First-principles data

orthorhombic KIn₂F₇ (Cmmm)
functional: DFT (LDA)
calculated VBM–CBM gap: 3.74 eV

rhombohedral MgZn₄S₄Te (R3m)
functional: DFT (PBEsol)
electron effective mass m*: 0.15 m₀